Calculated properties

HSE06 run on Sc₂OSeF₂ (R-3m, no. 166) finished: lowest optical phonon at the zone centre (negative if imaginary) = 83.14 cm⁻¹
PBEsol run on GaNiPdTi (F-43m, no. 216) finished: lowest optical phonon at the zone centre (negative if imaginary) = 88.50 cm⁻¹